DFT results

When CaTlSbBr2Cl4 (C2, No. 5) (under uniaxial strain of +1.5% in the [001] direction) is calculated with PBEsol, the static dielectric constant κ is 13.1.

We ran r²SCAN on Cu2ZnSiS4 (Pmn21) and found that its static dielectric constant κ is 8.8.